Computed values

PBEsol run on Sc3IrO6 (space group R-3, No. 148), neutral Sc vacancy, 40-atom supercell (remark: doubtful: two programs disagree under PBEsol) finished: total spin moment per cell = 3 Bohr magnetons